Simulation summary

Crystal & Symmetry & Case & Theory & Remark & Result \\
\hline
CsDy5S8 & C2/m & Rb on Dy's site & the study of a defect in DD-RSH-CAM (with r²SCAN+rVV10's lattice and size correction) & 4f levels left out & defect's acceptor level by DD-RSH-CAM, above the valence-band top 1.58 eV; defect's deepest level by DD-RSH-CAM, from the nearer band edge 1.58 eV \\
Ag$_2$ZnSiTe$_4$ & I-4, No. 82 & $\mathrm{H_{i}}$ & the study of a defect in DD-RSH-CAM (with r²SCAN+rVV10's lattice and size correction) & - & defect's acceptor level by DD-RSH-CAM, above the valence-band top 0.77 eV; defect's deepest level by DD-RSH-CAM, from the nearer band edge 0.77 eV; interstitial hydrogen's donor level below the conduction-band bottom, by DD-RSH-CAM 1.18 eV; formation energy of interstitial H⁺ at the valence-band top, from H2 gas, by DD-RSH-CAM 1.15 eV \\
Ag2 Hg1 S1 Sn1 Te3 & Cm, monoclinic & sodium replacing sulfur (Na_{S}) & a hydrogen-like model (on r²SCAN+rVV10's band mass) & a hydrogen-like estimate & defect's acceptor level by DD-RSH-CAM, above the valence-band top 0.03 eV; defect's deepest level by DD-RSH-CAM, from the nearer band edge 0.03 eV \\
InS & I4/mmm & In vacancy & a hydrogen-like model (on r²SCAN's band mass) & a hydrogen-like estimate & defect's acceptor level by DD-RSH-CAM, above the valence-band top 0.00 eV; defect's deepest level by DD-RSH-CAM, from the nearer band edge 0.00 eV \\
β-indium monoselenide & - & $\mathrm{V_{Se}}$ & the study of a defect in DD-RSH-CAM (with r²SCAN+rVV10's lattice and size correction) & - & defect's acceptor level by DD-RSH-CAM, above the valence-band top 1.47 eV; distance of the Se vacancy's deepest level from a band edge, by DD-RSH-CAM 0.08 eV \\
Cu$_2$Nb$_8$O$_{21}$ & C2/m, No. 12 & $\mathrm{V_{Cu}}$ & the study of a defect in DD-RSH-CAM (with r²SCAN's lattice and size correction) & - & defect's acceptor level by DD-RSH-CAM, above the valence-band top 2.31 eV; defect's deepest level by DD-RSH-CAM, from the nearer band edge 0.88 eV \\
AgZnGaTe$_3$ & Cm, No. 8 & $\mathrm{V_{Te}}$ & the study of a defect in DD-RSH-CAM (with r²SCAN+rVV10's lattice and size correction) & - & defect's acceptor level by DD-RSH-CAM, above the valence-band top 1.12 eV; distance of the anion vacancy's deepest level from a band edge, by DD-RSH-CAM 0.17 eV \\
anti-CdCl2-type caesium oxide & - & $\mathrm{H_{i}}$ & the study of a defect in DD-RSH-CAM (with r²SCAN+rVV10's lattice and size correction) & - & defect's acceptor level by DD-RSH-CAM, above the valence-band top 3.22 eV; defect's deepest level by DD-RSH-CAM, from the nearer band edge 0.17 eV; interstitial hydrogen's donor level below the conduction-band bottom, by DD-RSH-CAM 0.17 eV; formation energy of interstitial H⁺ at the valence-band top, from H2 gas, by DD-RSH-CAM -2.82 eV \\
In$_2$SiS$_3$ & P-1, No. 2 & $\mathrm{O_{i}}$ & the study of a defect in DD-RSH-CAM (with r²SCAN+rVV10's lattice and size correction) & - & defect's acceptor level by DD-RSH-CAM, above the valence-band top 0.78 eV; defect's deepest level by DD-RSH-CAM, from the nearer band edge 0.78 eV \\